DFT results

| Crystal | Space group | System | Theory | Exciton binding energy (lowest direct state) [eV] | Energy of the first bright exciton [eV] | n at 589 nm including e–h interaction |
|---|---|---|---|---|---|---|
| Cs2LiNF6 | Fm-3m | at 6 GPa | G0W0+BSE | 2.219 | 3.709 | 1.846 |